Computed values

pristine Ru(0001), C atom (bonded to 2 C and S, and to Ru of the surface) of intact adsorbed PhSH, adsorbate coverage of 0.99 per nm² by PBEsol ΔSCF on r²SCAN+rVV10 geometries (remark: its lab check passed, but had no case like this; at best metastable, as a reacted form is lower) => binding energy of the C 1s photoemission line (zero at the Fermi level, calibrated using one measured line) 285.13 eV
CaNi2Si2 [I4/mmm], (001) top surface, current along [100], single crystal with fully diffuse surfaces by r²SCAN + a Boltzmann size-effect model (remark: not checked against measurements; its bulk resistivity comes from a calculation that missed its lab check) => resistivity at 295 K for a film thickness of 5 nm 19.7 μΩ-cm, resistivity at 295 K for a film thickness of 10 nm 17.0 μΩ-cm, resistivity at 295 K for a film thickness of 20 nm 15.3 μΩ-cm
3C-SiC [F-43m], B on C's site, 3C polytype, charge 0, spin 1/2, about C1 symmetry, nucleus: C with 4 Si at 1.88 to 1.90 Å, 3.12 Å from the atom with the most spin by DD-PBE0 on HSE06 geometries => A_iso(¹³C) 10.9 MHz, dipolar part of the ¹³C hyperfine interaction, (A∥ − A_iso)/2 6.48 MHz, N↑ − N↓ in the atom's Voronoi cell 0.059 electrons
gaseous Co(C2H4)2⁺, triplet, cation of: bis(ethylene)cobalt by ωB97X-D3(BJ) => charge on the Co atom from Hirshfeld population analysis (HPA) 0.42 e, Hirshfeld charge on each ethylene ligand 0.29 e, Hirshfeld spin population on the Co atom 2.02, Hirshfeld spin population on each ethylene ligand -0.01
gas-phase dissociative electron attachment e⁻ + SH(OEt) → S(OEt) + H⁻ by r²SCAN-D4//ωB97X-D3(BJ) (remark: not checked against measurements) => thermochemical threshold at 0 K 2.46 eV
gaseous ZnMe2(NH3)⁺, doublet, cation of: amminedimethylzinc by ωB97X-D3(BJ) => maximum Hirshfeld α − β electron population of any one Me ligand 0.68, sum of Hirshfeld atomic spin populations over the NH3 ligand 0.01
SiH3OH(ads) → SiH2OH(ads) + H(ads) on the Mo(110) surface by rev-vdW-DF2 (remark: this method missed its lab check; it probably has a faster way to split) => activation barrier relative to the adsorbed reactant 0.13 eV, apparent activation barrier, referenced to the gas-phase reactant -2.45 eV
non-crystalline RuO2 skin on Ru(0001) carrying 3.8 OH groups per nm² (native oxide of ruthenium, modelled), reaction O-H* + Hf(NMe2)4 → O-Hf(NMe2)3* + HNMe2 (Hf(NMe2)4 = tetrakis(dimethylamido)hafnium), 1.57 nm² surface unit cell, gas-phase pressure of 10 Pa by transition-state theory on rev-vdW-DF2//r²SCAN+rVV10 (remark: this method missed its lab check on sticking probabilities; a structure isn't fully relaxed; includes a change of the surface's moments; includes a rearrangement of the surface; its electronic state is in doubt; one patch of a glass that a learned potential made) => kB T² d ln k/dT for the reaction from the adsorbed state at 250 °C 0.21 eV, log10 of the rate constant from the adsorbed state in s⁻¹ at 250 °C 11.5